Simulation summary

| Formula | Symmetry | Case | Functional | Wavenumber of the lowest-lying optical phonon at the Brillouin zone centre (negative if imaginary) [cm^-1] |
|---|---|---|---|---|
| Co1 Pt1 Si1 | F4̄3m | fixed IrPtSi cell | r2SCAN | 188.3 |